{"compound": "*TiI4 → *TiI3 + *I on the Si/Ti-terminated Ti5Si3(0001) facet", "method": "harmonic transition-state theory on rev-vdW-DF2", "remark": "this method missed its lab check on barriers; the program warned about an electronic state; it probably has a faster way to split; no saddle, as the path falls straight to the products; further bonds break past the saddle", "200 °C forward rate constant, log10(k/s⁻¹)": 13.0, "300 °C forward rate constant, log10(k/s⁻¹)": 12.9, "400 °C forward rate constant, log10(k/s⁻¹)": 12.8, "lg(k_rev/s⁻¹) at 300 °C, site-normalised, unit coverages": -6.4}
{"compound": "Os", "space_group": "P6_3/mmc", "system": "in shear on (0001) along [2-1-10], other stresses relaxed", "method": "r2SCAN meta-GGA", "remark": "not checked against measurements; approximate; only a few wavevectors were tested", "ideal strength (true stress, limited by phonon instability) [GPa]": 20.6, "shear strain (engineering) at the first loss of stability [%]": 8.4}
{"compound": "amorphous Al2O3 between TaN(001) electrodes", "system": "O atom (bonded to 3 Al at 1.74 to 1.90 Å; 3.6 Å into the amorphous Al2O3 from the electrode's outer plane) in a stack", "method": "PBEsol ΔSCF on r2SCAN geometries", "remark": "atoms' shifts narrowly missed their lab check; one small model of the interface; the stack has a lower, rebuilt form; the oxide's binding energies are probably too high", "O 1s BE (vs. E_F, calibrated to one measured line) [eV]": 532.31}
{"compound": "Zr(CH3)2(ads) → Zr(CH3)(ads) + CH3(ads) on ZrSi2(021) (Si termination, axis order c < a < b)", "method": "optB88-vdW//rev-vdW-DF2", "remark": "the same calculation in rev-vdW-DF2 missed its lab check; the barrier may be too low, as DFT didn't follow the whole path", "energy barrier for the surface reaction from the adsorbed initial state [eV]": 0.24}
{"compound": "shorted capacitor of polar (Pca21) Hf0.5Zr0.5O2 (001) on Ti-ended TiN(111) and under Nb-ended NbN(111)", "system": "8 cation planes thick, ordered alloy, rock-salt TiN and rock-salt NbN strained to fit the film, abrupt single-domain model, polarization counted from cubic fluorite, at the bottom electrode", "method": "LDA on r2SCAN+rVV10 geometries", "remark": "the same calculation in r2SCAN+rVV10 missed its lab check; an electrode reconstructed; a band edge may be pinned at the Fermi level; electrons in the film probably pin an interface's barrier; includes any change in the interface's bonding", "Φ_n(P away from electrode) − Φ_n(P toward electrode) [eV]": 0.38}
{"compound": "fully OH-covered Si-face 4H-SiC(0001) surface (one OH on each surface Si)", "system": "band of the Si-O stretch of OH bonded to Si (the higher in wavenumber of 2 such; one mode per cell) at the reacting site after the step O-H* + Hf(NMe2)4 → O-Hf(NMe2)3* + HNMe2, 1.0 nm² cell", "method": "r2SCAN+rVV10", "remark": "not checked against measurements; an idealized termination; the product may have lower forms", "IR band intensity per simulation cell (electric field along the surface normal) [km/mol]": 12}
{"compound": "slab model of the monoclinic Hf0.5Zr0.5O2 (001) surface (P21/c, free-standing, 6 cation layers)", "system": "Hf and Zr in alternate planes, 2×1 cell, bare, doped with 2 Y for Hf and 1 O vacancy per 53 Å² cell, dopants in the outermost cation layer at the face with the lower vacuum level before doping", "method": "LDA on r2SCAN+rVV10 geometries", "remark": "not checked against measurements", "solution energy relative to bixbyite Y2O3 and monoclinic HfO2 [eV per Y]": -0.443, "Δ(ΔE_vac) on doping (higher minus lower vacuum-level face of the undoped film) [eV]": 0.67}
{"compound": "adsorbate-free Ir (111) facet", "system": "Nb atom (bonded to 5 Cl, and to 3 Ir of the surface) of intact adsorbed NbCl5, coverage 0.98 per nm²", "method": "PBEsol ΔSCF on r2SCAN+rVV10 geometries", "remark": "not checked against measurements; less sure for a transition metal in a compound", "work-function-corrected Nb 3d5/2 binding energy shift vs. Nb with 5 bonded Cl neighbours in NbCl5 vapour (Φ of the adsorbate-free surface added) [eV]": -3.94}
{"compound": "antipolar orthorhombic (Pbca) HfO2 co-doped with 3.12 cat.% Sr and 6.25 cat.% Nb", "system": "stress-free, one quasi-random Hf29Nb2SrO64 cell", "method": "r2SCAN+rVV10", "V per cation [Å^3]": 33.05}
{"compound": "bare m-HfO2(-111) surface", "system": "one impact of a neutral 50 eV Ar atom, incident at 75° from the normal, on a line that passes 1.67 Å from Hf 0.9 Å below the top and 1.94 Å from O 0.4 Å below the top, slab at 0 K, depths below the host's highest atom, negative above it", "method": "r2SCAN molecular dynamics", "remark": "one trajectory, not a mean", "depth coordinate of the projectile at time 0.8 fs [Å]": -3.15, "depth coordinate of the projectile at time 5 fs [Å]": -2.98, "depth coordinate of the projectile at time 9.2 fs [Å]": -2.81, "depth coordinate of the projectile at time 13.4 fs [Å]": -2.64, "depth coordinate of the projectile at time 17.6 fs [Å]": -2.47, "depth coordinate of the projectile at time 21.7 fs [Å]": -2.30}
{"compound": "MgZn3Se4", "space_group": "P-43m", "system": "B interstitial defect (B_i), an ordered alloy", "method": "r2SCAN meta-GGA", "Bader charge of the B atom in charge state +3 [e]": 0.84, "Bader charge of the B atom in charge state +1 [e]": 0.50, "Bader charge of the B atom in charge state 0 [e]": 0.21, "Bader charge of the B atom in charge state -1 [e]": 0.04}
{"compound": "clean (1-102) face of Al2O3 in the alpha phase", "system": "C atom (in C5H7O2; bonded to 3 H and C; one of 2 alike) of reacted acetylacetone (enol) (split into C5H7O2 (on Al) and H (on O)), coverage 0.82 per nm²", "method": "r2SCAN+rVV10", "remark": "other products may be lower", "carbon–hydrogen bond length [Å]": 1.09, "internuclear distance of the carbon-carbon bond [Å]": 1.50, "height above the topmost non-hydrogen atom of the adsorbate-free surface [Å]": 3.2}
{"compound": "HfS2(P-3m1):Ta_Hf 11.1%, 1.7×10²¹ cm⁻³", "system": "bulk layered crystal, periodic array of neutral dopants, at the undoped r2SCAN+rVV10 lattice, no spin-orbit coupling", "method": "LAK on r2SCAN+rVV10 geometries", "remark": "not checked against measurements", "Fermi energy measured from the bottom of the conduction band in the dopant-free host with as many added electrons and a uniform neutralizing background [eV]": 0.179}
{"compound": "otherwise clean silicon (001) surface with (2×1) terraces separated by rebonded SB steps", "system": "reaction BH2* → BH* + H* (decomposition of an adsorbed fragment; the group's H moves to a surface Si atom that is three or more bonds from its site, and its B atom bonds to a surface Si atom that is two bonds from its site) at two neighbouring rebonded atoms at a step's foot (Si-BH2 and Si-H), 4.73 nm² cell", "method": "RPBE//r2SCAN+rVV10", "remark": "not checked against measurements; a bare dimer is flat rather than buckled in some state; its electronic state is in doubt; the steps were kept buckled, though a level form with spins is lower in some methods; the surface rearranged as it relaxed", "ΔE_rxn [eV]": -0.25}
{"compound": "free-standing (101) slab of polar orthorhombic (Pca21) Hf0.5Zr0.5O2 with 8 cation layers", "system": "polar axis c, Hf and Zr in alternate planes, with 1 × (O added as a peroxide) on each face per 37 Å² cell", "method": "r2SCAN+rVV10", "remark": "not checked against measurements; only metastable; rough", "energy of an S = 1 state with respect to the S = 0 state [eV]": 3.5}
{"compound": "amorphous In2O3", "system": "In atom (with a share of the trapped electrons; neighbours O at 2.12, 2.19, 2.26, 2.36 and 2.52 Å; nearest metal In at 3.26 Å; 2.86 Å from the defect) at interstitial H (charge -1; as a hydroxyl; nearest metals In at 2.5 Å, In at 2.7 Å, In at 2.9 Å, In at 2.9 Å and In at 3.1 Å)", "method": "r2SCAN ΔSCF", "remark": "not checked against measurements; a learned potential made the glass; the structure isn't a minimum in HSE06; it may ionize in a larger cell; metals trap two of the electrons, and in HSE06 such forms are almost never as stable as charge +1; without the cell's charged background, about 0.2 eV higher per unit of positive charge", "E_B(In 3d) − ⟨E_B(In 3d, defect-free film)⟩ [eV]": -0.79}